{"compound": "GaN", "system": "nearest-neighbor H_i–Mn_Ga pair, charge +1, spin 2, about Cs symmetry, nucleus: Mn with 4 N at 1.89 to 2.43 Å, 1 H at 1.94 Å and 2 Ga at 2.72 Å, part of the defect and with the most spin", "method": "DD-PBE0 on HSE06 geometries", "remark": "not checked against measurements", "e²Qq/h (⁵⁵Mn) [MHz]": -77.7}
{"compound": "rutile TiO2", "space_group": "P42/mnm", "system": "Mn on Ti's site, charge +1, spin 2, about C1 symmetry, nucleus: Mn with 6 O at 1.86 to 1.96 Å, part of the defect and with the most spin", "method": "PBEsol on HSE06 geometries", "remark": "not checked against measurements; a lower, rearranged state exists", "e²Qq/h (⁵⁵Mn) [MHz]": -1.95}